Simulation summary

With HSE06 ΔSCF on r2SCAN+rVV10 geometries, we obtain for a surface Si atom (bonded to 3 N, and to C and Mg of the adsorbate; 0.2 Å below the adsorbate-free surface's top heavy atom) beside reacted MgCp2 (split into C5H5Mg (on N and Si) and C5H5 (on Si)) on bare (0001) β-Si₃N₄ (coverage 0.67 × 10¹⁴ cm⁻²) (remark: its lab check passed, but had no case like this; the surface is metastable, as it has a lower form; other products may be lower) a core-level Si 2p3/2 binding energy (from the vacuum level of the adsorbate-free surface, calibrated to one measured line) of 107.42 eV and a core-level Si 2p3/2 binding-energy shift (relative to the substrate's own line) of 0.61 eV. Calculations on a surface Si atom (bonded to 3 O and F, and to N of the adsorbate; 0.9 Å below the adsorbate-free surface's top heavy atom) beside intact adsorbed Mo(NtBu)2(NMe2)2 on amorphous SiO₂ surface at a coverage of 4.1 F atoms per nm² (coverage 0.69 × 10¹⁴ cm⁻²) with r2SCAN ΔSCF on r2SCAN+rVV10 geometries (remark: its lab check passed, but had no case like this; one small patch, and a learned potential made the glass; the surface is metastable, as it has a lower form) yield a core-level Si 2p3/2 binding energy (from the vacuum level of the adsorbate-free surface, calibrated to one measured line) of 109.20 eV, a core-level Si 2p3/2 binding-energy shift (relative to the substrate's own line) of -0.31 eV, an initial-state part of the Si 2p3/2 shift (relative to the substrate's own line) of 0.08 eV and a final-state (screening) part of the Si 2p3/2 shift (relative to the substrate's own line) of -0.39 eV. Calculations on a surface Si atom (bonded to 3 Si, and to C of the adsorbate; 0.2 Å above the adsorbate-free surface's top heavy atom) beside intact adsorbed aniline on unpassivated Si(111) surface in the 2×2 adatom–rest-atom structure (coverage 0.65 × 10¹⁴ cm⁻²) with HSE06 ΔSCF on r2SCAN+rVV10 geometries (remark: the real surface's full reconstruction is left out) yield a core-level Si 2p3/2 binding energy (from the vacuum level of the adsorbate-free surface, calibrated to one measured line) of 104.51 eV and a core-level Si 2p3/2 binding-energy shift (relative to the substrate's own line) of 0.41 eV.